Simulation summary

crystal	symmetry	theory	remark	magnetic moment per atom [Bohr magnetons per atom]
CuPO3	Pma2, #28	DFT (r2SCAN)	-	0.00
YCr intermetallic	Pbcm, #57	DFT (r2SCAN)	the magnetic order is undecided	0.32
Ge2WO5	Immm, #71	DFT (r2SCAN)	-	0.00
Li4SeS4	C2/m, #12	HSEsol	-	0.00